[HSE06] Cd₂GeSiP₄ [I4̄]: total magnetic moment per atom = 0.00 μB/atom
[the study of adsorption in HSE06 (starting from r2SCAN's structures)] LiNiSbO₄ (110) surface [Imma], slab: large: ΔE_ads(OH) at the HSE06 level = 0.73 eV